{"compound": "Ba6Se3S2", "space_group": "C2, no. 5", "method": "r²SCAN", "density [g cm⁻³]": 4.411, "mean nearest-neighbour (NN) spacing [Å]": 3.239, "a-axis lattice constant [Å]": 8.039, "lattice parameter b [Å]": 13.89, "lattice constant c [Å]": 8.049, "interaxial angle β in the conventional cell [deg]": 109.6}